Crystal, Case, Method, Remark, Result
"ZrCp(NMe2)3 adsorbed on fluorinated monoclinic HfO2(-111), with 18.3 F per nm²", molecularly adsorbed at 0.76 per nm², r2SCAN+rVV10, "partly dissociated, with a bond stretched by over 18%; the surface is metastable, as it has a lower form; a bond of the surface opens", length of the shortest adsorbate-to-surface Zr-F bond 2.63 Å; length of the shortest adsorbate-to-surface N-Hf bond 2.15 Å; largest change in Zr-N bond length on adsorption 0.398 Å; largest change in Zr-C bond length on adsorption -0.073 Å; largest change in C-N bond length on adsorption 0.045 Å
"Zr(NEtMe)4 adsorbed on fluorinated β-Ga2O3(010), with 2.9 terminal F and 8.7 bridging F per nm²", molecularly adsorbed at 0.49 per nm², r2SCAN+rVV10, "the surface is metastable, as it has a lower form; a bond of the surface opens", length of the shortest adsorbate-to-surface Zr-F bond 2.14 Å; length of the shortest adsorbate-to-surface N-Ga bond 2.02 Å; largest change in Zr-N bond length on adsorption 0.257 Å; largest change in C-N bond length on adsorption 0.064 Å; largest change in C-H bond length on adsorption -0.021 Å